DFT results

Crystal; Case; Functional; Remark; Initial-state Zn 1s core-level shift (CLS) from the mean Zn binding energy in the defect-free film [eV]; Initial-state contribution to the Zn 1s binding energy shift, referenced to the same atom with no defect present [eV]
a-In–Ga–Zn–O with cation ratio In:Ga:Zn = 4:2:3; "Zn atom (neighbours O at 1.90, 2.07 and 2.08 Å; H at 1.57 Å; nearest metal In at 3.07 Å; 1.57 Å from the defect) at an O vacancy holding one H (charge -1; as H on metal; the missing O was bonded to 3 In and 1 Zn; nearest metals In at 2.0 Å, In at 2.0 Å, Zn at 2.3 Å, In at 2.7 Å and Zn at 3.2 Å)"; DFT (r2SCAN); "not checked against measurements; a learned potential made the glass; it may ionize in a larger cell; metals trap two of the electrons, and in HSE06 such forms are almost never as stable as charge +1; without the cell's charged background, about 0.2 eV higher per unit of positive charge; with the core hole its sign may differ"; 0.37; 0.48
a-In–Ga–Zn–O with cation ratio In:Ga:Zn = 1:3:6; "Zn atom (bonded to 4 O; to 5 O without the defect; 3.28 Å from the defect) at interstitial H (charge +1; as a hydroxyl; nearest metals Ga at 2.4 Å, Zn at 2.6 Å, Zn at 2.6 Å, Ga at 2.8 Å and Zn at 3.1 Å)"; DFT (r2SCAN); "not checked against measurements; a learned potential made the glass; without the cell's charged background, about 0.2 eV higher per unit of positive charge; with the core hole its sign may differ"; 0.38; 0.18